DFT results

With vdW-DF-cx, we obtain for trigonal Mo3ZrSe2Te6 [P3m1] an electronic density of states near the Fermi level (within about 0.4 eV) of 0.282 states/eV per atom.

With HSE06 hybrid DFT, we obtain for Ni4V2Ge5 [Ibam] (+2% uniaxial strain along [100], other dimensions held) an electronic density of states near the Fermi level (within about 0.4 eV) of 0.428 states/eV per atom.